r²SCAN gives a MnFeCo2(111) slab (space group Fm-3m) a specific surface energy of 2.79 J/m^2.